First-principles data

We ran optB88-vdW//rev-vdW-DF2 on the dissociation of adsorbed HCl into adsorbed Cl and H on Mo(110) with 5.3 preadsorbed C atoms per nm² (slab cell with a surface area of 1.12 nm²) (remark: not checked against measurements; an adsorbed state may be short-lived; the surface itself rearranges; the layer rearranges into a lower form than its reference; the layer has a lower arrangement that the search missed) and found that its Δ_rE for separately adsorbed species is -2.60 eV.
When the step in which adsorbed Al(CH₃)₃ and adsorbed RhCl(PF₃)₂ react to give adsorbed Al(CH₃)₃Cl and adsorbed Rh(PF₃)₂ on Al/Rh-terminated RhAl(110) is calculated with optB88-vdW//rev-vdW-DF2 (remark: this method puts whole depositions too far uphill; a pose with a barely broken bond is lower), the Δ_rE for separately adsorbed species is -0.36 eV.
When the reaction Cl* + SiMe3* → SiMe3Cl (ligand's removal by a reducing agent's fragment; following SiMe3Cl → SiMe3* + Cl*; the grafted Si is bonded to one Al of the surface) on bare Al(111) surface (in-plane supercell area 1.10 nm²) is calculated with RPBE//r²SCAN+rVV10 (remark: not checked against measurements), the overall reaction energy, products separated is -0.28 eV, the ΔE_r to the adsorbed product state, prior to desorption is -0.14 eV and the product desorption energy is -0.14 eV.
When AlI* -> Al* + I* on Al/Co-terminated CoAl (110) is calculated with RPBE//rev-vdW-DF2 (remark: this method puts whole depositions too far uphill), the Δ_rE for separately adsorbed species is 0.27 eV.